Simulation summary

Within AM05, MnCo₂Ge (space group Fm3̄m, #225) is found to have an average DOS within approximately ±0.2 eV of the Fermi level of 0.316 states/eV per atom, a mean magnitude of the group velocity on the Fermi surface of 5.101 10⁵ m/s, a spin polarization near the Fermi level of 92.88 % and a largest atomic spin magnetic moment of 2.977 μ_B. Measurements on it find an ordered moment of 3.6 μB (L21, for Mn). Within PW91, HfCoGa5 (space group P4/mmm) (+1% biaxial strain in the (001) plane) is found to have an average DOS within approximately ±0.2 eV of the Fermi level of 0.391 states/eV per atom.